crystal, system, functional, remark, NQCC C_Q for ¹⁷O [MHz]
a-InGaZnO4 cooled at a rate of 3 × 10¹² K/s, "O atom (bonded to 3 In at 2.04 to 2.59 Å), defect-free, quenched sample 1", LAK on r2SCAN geometries, such values missed their lab check; a learned potential made the glass, 4.72